Calculated properties

rhombohedral CaSrS₂(10-14) surface [R-3m, no. 166]
functional: r2SCAN+rVV10
γ_surf: 0.6 J m⁻²

orthorhombic Ag₂Pt₆LuNaB₂(0 0 1) surface [Amm2, no. 38]
functional: r²SCAN
γ_surf: 0.7 J m⁻²

cubic La₃CBi(1 0 0) surface [Pm-3m, no. 221]
functional: r2SCAN+rVV10
γ_surf: 0.7 J m⁻²

KNaLa2V2O8 [P4mm], (110) surface
functional: r²SCAN
γ_surf: 0.9 J m⁻²

Ba3La4O9 [R3], (10-17) surface
functional: r²SCAN
γ_surf: 0.8 J m⁻²

Cu2NiO4 [C2/c], (010) surface
functional: r2SCAN+U+rVV10
γ_surf: 0.8 J m⁻²

rhombohedral Sn₃Se₄(0001) surface [R-3m, no. 166]
functional: r2SCAN+rVV10
γ_surf: 0.2 J m⁻²

TiGe2 [Cmcm], (021) surface
functional: GGA-PBEsol
γ_surf: 1.2 J m⁻²

B3AsP2 [Cc], (101) surface
functional: r²SCAN
γ_surf: 1.9 J m⁻²

mullite-type Ga₄Bi₂O₉(2 0 1) surface
functional: r²SCAN
γ_surf: 1.0 J m⁻²

Co2PtGe4As2 [P21/c], (10-1) surface
functional: r²SCAN
γ_surf: 1.3 J m⁻²

orthorhombic GaBeB₃O₇(1 1 2) surface [Pnna, no. 52]
functional: r²SCAN
γ_surf: 1.4 J m⁻²

Sr2Th3CSb3 [P63/mcm], (0001) surface
functional: r²SCAN
γ_surf: 0.7 J m⁻²

Hf2GeN [P63/mmc], (10-12) surface
functional: r²SCAN
γ_surf: 1.8 J m⁻²

rhombohedral MgAc₂GeO₆(02-21) surface [R-3, no. 148]
functional: r²SCAN
γ_surf: 1.5 J m⁻²

orthorhombic In₆Ir₃Te(0 1 0) surface [Fmm2, no. 42]
functional: r²SCAN
γ_surf: 1.1 J m⁻²

rhombohedral Sn₂PbGeTe₄(01-15) surface [R3m, no. 160]
functional: r2SCAN+rVV10
γ_surf: 0.4 J m⁻²

monoclinic GaCoTh(0 0 1) surface [C2/m, no. 12], spin-unpolarized
functional: r²SCAN
γ_surf: 1.2 J m⁻²

cubic Sr₇NaGe₈O₂₄(2 1 1) surface [Pm-3m, no. 221]
functional: r²SCAN
γ_surf: 1.1 J m⁻²

hexagonal TaSnS₂(0001) surface [P6₃/mmc, no. 194]
functional: r2SCAN+rVV10
γ_surf: 0.6 J m⁻²

monoclinic Cu₆KO₈(0 0 1) surface [C2/m, no. 12]
functional: r2SCAN+U+rVV10
γ_surf: 0.3 J m⁻²

Zr3Al [P63/mmc], (0001) surface
functional: r²SCAN
γ_surf: 1.8 J m⁻²

orthorhombic NbY₃O₇(1 0 1) surface [C222₁, no. 20]
functional: r²SCAN
γ_surf: 0.9 J m⁻²

HfGeSi [Cmcm], (151) surface
functional: r²SCAN
γ_surf: 1.4 J m⁻²

monoclinic Pt₂Mg₂₁Ca₁₁Na₂O₃₆(0 0 1) surface [Cm, no. 8]
functional: r²SCAN
remark: may be polar
γ_surf: 2.2 J m⁻²

trigonal Cr₅Mn₂SbO₁₂(0001) surface [P-3m1, no. 164]
functional: r²SCAN
remark: may be polar
γ_surf: 0.7 J m⁻²

tetragonal GaCu₆Ge(1 1 2) surface [P4/mmm, no. 123]
functional: r²SCAN
γ_surf: 1.1 J m⁻²

trigonal ZrNiTe₂(01-11) surface [P-3m1, no. 164], spin-unpolarized
functional: r²SCAN
γ_surf: 0.2 J m⁻²

tetragonal Pt₂IrTi(2 2 1) surface [P4/mmm, no. 123]
functional: r²SCAN
γ_surf: 2.5 J m⁻²

LiGaSn [P63mc], (10-10) surface
functional: r²SCAN
remark: perhaps lowered by a distortion
γ_surf: 0.6 J m⁻²

Li7AgCo8C32O32 [R3m], (10-11) surface, no spin
functional: r²SCAN
γ_surf: 0.2 J m⁻²

tetragonal AlGaIn₂Sb₄(1 0 2) surface [I-4, no. 82]
functional: r²SCAN
γ_surf: 0.5 J m⁻²